Calculated properties

With HISS, we obtain for V_O in amorphous In-Ga-Mg-O (In:Ga:Mg = 1:1:1 at. ratio) (remark: a learned potential made the glass; not checked against measurements) a standard deviation over sites of the lowest single-hop vacancy migration barrier, charge +2 of 0.37 eV.

Calculations on the recoil ejection of SiCl2 from the surface of α-quartz SiO2(0001) with 9.7 geminal silanols per nm², then modified (OH replaced by Cl: 6.3 per nm²) (kick along the outward normal to the group SiCl2 as a whole, which has 2 Si-O bonds to the surface and whose Si lies 3.86 Å below the highest atom, 1.44 nm² cell at 0 K, one trajectory after a recoil of 27.9 eV) with r²SCAN molecular dynamics yield a potential energy change at 66.77 fs of 15.43 eV and a potential energy change at 80.27 fs of 15.67 eV.

Calculations on one Kr atom in GeSe₂ (amorphous) (at one cell's bottleneck, centred 2.23 Å from the nearest atom of the undisturbed glass, closest contact Kr to Se 3.14 Å) with transition-state theory on r²SCAN+rVV10 (remark: not checked against measurements; a learned potential made the glass; uncertain by an order of magnitude or more; a real film may be far more permeable) yield a log₁₀[P/(mol m⁻¹ s⁻¹ Pa⁻¹)] (that cell, dilute gas, 25 °C) of -33.7, a log₁₀[P/(mol m⁻¹ s⁻¹ Pa⁻¹)] (that cell, dilute gas, 200 °C) of -26.5 and a log₁₀[P/(mol m⁻¹ s⁻¹ Pa⁻¹)] (that cell, dilute gas, 400 °C) of -22.8.

With r²SCAN+rVV10, we obtain for tetragonal (P42/nmc) Hf0.5Zr0.5O2 with Y on 6.25% of the cation sites and W on 3.12% of the cation sites (stress-free, one quasi-random Zr15Hf14Y2WO64 cell) (remark: not checked against measurements) a K_VRH of 186 GPa and a VRH shear modulus of 63 GPa.

With LDA on PBEsol geometries, we obtain for Nb randomly substituted for Ru in elemental ruthenium (P6₃/mmc) (12.0 per 100 lattice sites) a density of states at the Fermi level of 0.82 states/(eV atom).

Calculations on the aqueous cleavage of the Si-O bond of Si(OH)3-OAl(OH)3⁻ (a cluster model of a silicate of Al) by HF with H3O⁺ (3 further explicit waters, etchant at 1 mol/L, its parts already together, an alternative to the lowest path found, associative path) with ωB97M-V/SMD//B3LYP-D4 (remark: this method missed its lab check; the metal has fewer neighbors than in many solids, so may react far more easily than its film; the metal may hold too few waters; forms with a further bridge, which can be much lower, were left out) yield a free energy of activation ΔG_act (25 °C, max. rise from reactants or any prior minimum) of 56.8 kJ/mol.

Calculations on a Ga atom (bonded to 4 O; 2.48 Å from the defect) at interstitial H (charge +1; as a hydroxyl; nearest metals Ga at 2.4 Å, Ga at 2.5 Å, In at 2.6 Å, Ga at 2.9 Å and In at 3.3 Å) in a-InGaO (In:Ga = 1:2) with HSE06 on r²SCAN geometries (remark: such values missed their lab check; a learned potential made the glass; includes a lasting rearrangement of the glass) yield a gallium-71 quadrupolar coupling C_Q of 25.0 MHz.

Calculations on the etch step *TiCl3 + *Cl → TiCl4(g) (the Ti is an adatom, and takes Cl from the terrace) on Ti(0001) whose terrace holds 0.8 Cl atoms per nm² (1.19 nm² cell) with r²SCAN+rVV10 (remark: r2SCAN+rVV10's magnetism here may be an artefact) yield a ZPE correction to the reaction energy with products fully separated of -0.02 eV.